Computed values

According to rev-vdW-DF2, CHCHO* → C2H2* + O* on Rh(111) (remark: this method missed its lab check) has a forward activation barrier from the adsorbed reactant of 1.25 eV.
At the optB88-vdW//rev-vdW-DF2 level, the reaction CCCC* → CCC* + C* on Al-terminated Al3Ti(110) (remark: the same calculation in rev-vdW-DF2 missed its lab check; the surface itself rearranges) shows a forward activation barrier from the adsorbed reactant of 0.55 eV.
At the RPBE//rev-vdW-DF2 level, SiBrCl3(ads) → SiBrCl2(ads) + Cl(ads) on Si-terminated tetragonal WSi2(112) (remark: a lower path, on which other bonds change too, may exist; the reactant is unbound in this method, so this means little) shows a forward activation barrier from the adsorbed reactant of 0.85 eV.
At the r2SCAN+rVV10//rev-vdW-DF2 level, the reaction Ta(N(CH3)2)3(NH3)* → Ta(N(CH3)2)3* + NH3* on N-terminated ε-TaN(10-11) (remark: the same calculation in rev-vdW-DF2 missed its lab check) shows a forward activation barrier from the adsorbed reactant of 0.64 eV.
According to r2SCAN+rVV10//rev-vdW-DF2, CH3CH* → CH2CH* + H* on Mo(321) (remark: the same calculation in rev-vdW-DF2 missed its lab check) has a forward activation barrier from the adsorbed reactant of 0.20 eV.
According to r2SCAN+rVV10//rev-vdW-DF2, the reaction Al(N(CH3)2)F2* → AlF2* + N(CH3)2* on Al-terminated RuAl(100) (remark: the same calculation in rev-vdW-DF2 missed its lab check) has a forward activation barrier from the adsorbed reactant of 1.53 eV and a transition-state level on the energy profile, with the gas-phase reactant as zero of -1.71 eV.
At the optB88-vdW//rev-vdW-DF2 level, the reaction HBr* → Br* + H* on Mo/N-terminated β-Mo2N(001) (remark: the same calculation in rev-vdW-DF2 missed its lab check; the saddle is mainly another motion than the bond's breaking) shows a forward activation barrier from the adsorbed reactant of 0.03 eV and a transition-state level on the energy profile, with the gas-phase reactant as zero of -0.55 eV.
According to r2SCAN+rVV10//rev-vdW-DF2, the breakup of surface-bound SiIOC(CH3)(CHC(CH3)(O)) into surface-bound acac and SiI fragments on the IrSi(011) slab terminated by silicon (bulk cell edges b < a < c) (acac: acetylacetonate) (remark: the same calculation in rev-vdW-DF2 missed its lab check; a much lower path may exist) has a forward activation barrier from the adsorbed reactant of 1.51 eV.
According to optB88-vdW//rev-vdW-DF2, the reaction Ti(N(CH3)2)2(C2H4)Cl* → Ti(N(CH3)2)2Cl* + C2H4* on Al-terminated γ-TiAl(110) (remark: the same calculation in rev-vdW-DF2 missed its lab check; the program warned about an electronic state) has a forward activation barrier from the adsorbed reactant of 0.60 eV.
At the rev-vdW-DF2 level, SiHCl3* dissociation to SiCl3* and H* on Mo/Si-terminated t-MoSi2(110) (remark: this method missed its lab check; the saddle is mainly another motion than the bond's breaking) shows a forward activation barrier from the adsorbed reactant of 0.16 eV and a transition-state level on the energy profile, with the gas-phase reactant as zero of -1.67 eV.
According to rev-vdW-DF2, the reaction HCOOH* → HCO* + OH* on Ru(0001) precovered with 1.3 (EtCp) per nm² (1.59 nm² cell) (remark: this method missed its lab check on clean surfaces' barriers) has a forward activation barrier from the adsorbed reactant of 0.18 eV.
According to rev-vdW-DF2, the elementary step CH3NH* → CH3N* + H* at the N/Ti-terminated (100) surface of TiN (remark: this method missed its lab check) has a forward activation barrier from the adsorbed reactant of 1.47 eV.